Crystal; Symmetry; Case; Method; Result
Al4PtNiCo4Ir2Ti4; I-42m; under uniaxial strain of -2% in the [001] direction; DFT (r2SCAN); "density of states N(E) averaged over approximately EF ± 0.4 eV 0.333 states/eV per atom; spin polarization near the Fermi level 69.16 %; maximum spin magnetic moment on a single atom 1.456 μB; E(ε) − E(0) 3.460 meV per atom; uniaxial stress σ (positive in tension) -4.091 GPa"
Ti2ScPbBa2O9; P-3m1; -; DFT (r2SCAN); density of states N(E) averaged over approximately EF ± 0.4 eV 0.553 states/eV per atom
NbZrCAs; P-3m1; -; DFT (r2SCAN); density of states N(E) averaged over approximately EF ± 0.4 eV 0.346 states/eV per atom
Ag4Al3GaTe8 (silver aluminum gallium telluride); Cm; -; DFT (PBEsol); density of states N(E) averaged over approximately EF ± 0.4 eV 0.102 states/eV per atom
Fe-Pt-Co compound Fe7Pt2Co5; P4/mmm; at 6 gigapascals; DFT (PBEsol); "density of states N(E) averaged over approximately EF ± 0.4 eV 0.853 states/eV per atom; spin polarization near the Fermi level -49.55 %; maximum spin magnetic moment on a single atom 2.719 μB"
Ga7N3As4; R3m; at 16 gigapascals; DFT (r2SCAN); density of states N(E) averaged over approximately EF ± 0.4 eV 0.060 states/eV per atom
ZrMo2SnS8 (zirconium molybdenum tin sulfide); P2/m; at 4 gigapascals; SCAN+rVV10; density of states N(E) averaged over approximately EF ± 0.4 eV 0.293 states/eV per atom
Fe-Co-Ni compound Fe3Co2Ni7; C2; +2% (001) biaxial strain; PBEsol+SOC; "density of states N(E) averaged over approximately EF ± 0.4 eV 0.886 states/eV per atom; maximum spin magnetic moment on a single atom 2.787 μB; largest orbital moment magnitude on any atom 0.065 μB"